Calculated properties

| formula | space group | functional | result |
|---|---|---|---|
| AgGa2O2(AsO4) | C2/c | r2SCAN | average QTAIM atomic volume of Ag 20.1 Å³; average QTAIM atomic volume of Ga 8.1 Å³; average QTAIM atomic volume of As 7.8 Å³; average QTAIM atomic volume of O 14.9 Å³ |
| C6H8BaO10S2 | P-1 | r2SCAN+rVV10 | average QTAIM atomic volume of Ba 24.0 Å³; average QTAIM atomic volume of H 2.9 Å³; average QTAIM atomic volume of C 9.5 Å³; average QTAIM atomic volume of O 17.0 Å³; average QTAIM atomic volume of S 5.1 Å³ |
| CH6Cl5Hg2N3 | C2221 | r2SCAN+rVV10 | average QTAIM atomic volume of Hg 21.9 Å³; average QTAIM atomic volume of C 4.3 Å³; average QTAIM atomic volume of N 16.7 Å³; average QTAIM atomic volume of H 3.2 Å³; average QTAIM atomic volume of Cl 30.1 Å³ |
| Sr2MgPtO6 | R-3 | r2SCAN | average QTAIM atomic volume of Sr 15.8 Å³; average QTAIM atomic volume of Mg 4.4 Å³; average QTAIM atomic volume of Pt 10.7 Å³; average QTAIM atomic volume of O 12.7 Å³ |